Computed values

vdW-DF2 run on Co4Ni3 in Immm finished: density of electronic states g(E) within roughly 0.2 eV on either side of the Fermi level = 1.063 states/eV per atom, spin polarisation of the electronic states near the Fermi level = -71.36 %, largest on-site spin moment = 1.623 Bohr magnetons